Computed values

Hf5CN4 in C2/m, (100) surface, 18.5 Å film by HSEsol (remark: doubtful: it includes the strain energy of another functional's geometry) → surface energy γ 2.8 J m-2
scandium ruthenium silicide (Sc4Ru3Si), (110) thin film, about 9 Å thick (on the ordered crystal's own axes), with Ir for the outermost Ru by LDA (remark: doubtful) → mean density of states in a window of roughly ±0.2 eV centred on EF 0.722 states/eV per atom
Pd6SnBi2 in Cm, Al substituting for Sn, 1 in 4 by HSE06 → mean density of states in a window of roughly ±0.4 eV centred on EF 0.276 states/eV per atom
PbTiO3 in C2/c, P substituting for O (site 2 of 3), 1 in 24 by HSE06 (remark: doubtful) → calculated widest DOS gap near the Fermi level EF 1.430 eV
half-Heusler ZrIrAs by HSE06 → calculated widest DOS gap near the Fermi level EF 1.197 eV, calculated gap between the highest occupied and lowest unoccupied levels 1.197 eV
TaMnCoGa intermetallic in No. 216, Ru on the Co site (Ru_Co), 1 in 8 by HSE06 (remark: doubtful: it includes the strain energy of another functional's geometry) → substitutional energy -0.4 eV
HfCoSi in I4/mmm, (100) surface, 5.5 Å film by PBEsol → work function 4.2 eV
NiPd2Tl intermetallic in No. 123 by r2SCAN → lattice parameter a 4.013 angstrom, c-axis length 3.886 angstrom, ρ_calc 12.62 g/cm^3, mean nearest-neighbour distance 2.793 angstrom, average distance between Ni and its 12 nearest neighbours 2.808 angstrom
Ti2RuAl3 intermetallic in No. 194, neutral Al vacancy (V_Al), 36-atom cell by HSE06 → mean density of states in a window of roughly ±0.4 eV centred on EF 0.536 states/eV per atom
magnesium beryllium zinc sulfide (MgBe2Zn2S5) in No. 160, (11-20) surface plane, 7.3 Å film by HSE06 → ionisation energy 6.9 eV
L12 Pt3In in Pm-3m by SOGGA11 → mean density of states in a window of roughly ±0.4 eV centred on EF 0.701 states/eV per atom
YSnSbO6 in No. 162 by SevenNet-0 (machine-learned potential) → formation energy from the elements -2.1 eV atom⁻¹
ZrRhZnIn intermetallic in No. 216, (110) surface plane, 9.1 Å film by r2SCAN+SOC → mean density of states in a window of roughly ±0.2 eV centred on EF 0.667 states/eV per atom
Co5Ga6 intermetallic in No. 71, (001) surface plane, 18.0 Å film by HSE06 (remark: doubtful: it includes the strain energy of another functional's geometry) → surface energy γ 1.7 J m-2
PdAu4Ag4 intermetallic in No. 139, (001) surface plane, 6.0 Å film by HSE06 → calculated band gap 0.0 eV
Hf4PdPtNi2Si4 in No. 6 by r2SCAN → average volume per atom 17 Å^3/atom
GaSe in P-6m2, Pt substituting for Se (site 2 of 2), 1 in 16 by HSE06 (remark: doubtful: it includes the strain energy of another functional's geometry) → substitutional energy 1.8 eV
niobium nitride (Nb3N) in No. 62, (100) surface plane, 8.2 Å film by PBEsol → surface energy γ 2.6 J m-2
tungsten titanium molybdenum telluride (W2TiMoTe8) in No. 1, Bi on the Mo site (Bi_Mo), 1 in 4 by HSE06 → mean density of states in a window of roughly ±0.4 eV centred on EF 0.311 states/eV per atom
Cd3S2Se (010) in No. 43, 6.3 Å film by PBEsol → ionisation energy 5.8 eV
calcium cobalt palladium germanide (CaCoPdGe2) in No. 119, neutral Co vacancy (V_Co), 25-atom cell by r2SCAN → mean density of states in a window of roughly ±0.4 eV centred on EF 0.495 states/eV per atom, spin polarisation in the vicinity of the Fermi level -1.27 %, net magnetic moment of the simulation cell (spin only) 4.382 μ_B, max. atomic spin moment ms 1.260 μ_B
strontium iridium oxide (Sr4Ir2O9) in No. 164 by MACE-MPA-0 (machine-learned potential) → Voigt–Reuss–Hill shear modulus 45.12 GPa, Hill-averaged Young's modulus 116.0 GPa, C11 157.1 GPa, C12 66.17 GPa, C13 65.86 GPa, C33 112.9 GPa
hafnium ruthenium germanide (HfRuGe) in No. 9 by vdW-DF-cx → mean density of states in a window of roughly ±0.4 eV centred on EF 0.385 states/eV per atom
NbNi2 intermetallic, (001) thin film, about 11 Å thick (on the ordered crystal's own axes), with V for the outermost Nb by PBEsol → work function 4.9 eV